Task: estimate the hybrid DFT (HSE06) result for As at the Sb position (As(Sb)) in Ga2AlPSb2 in Cm (1 out of 10).
Answer: calculated largest Eg near the Fermi energy 1.331 eV and calculated E_gap (HOMO-LUMO) 1.331 eV